Computed values

We ran HSE06 hybrid DFT on NbTiHfN3 (No. 156) (remark: doubtful: it includes the strain energy of another functional's geometry) and found that its energy of formation is -1.54 eV per atom.